DFT results

rutile CrO2 in P42/mnm
functional: vdW-DF2
spin moment of Cr: 1.78 μB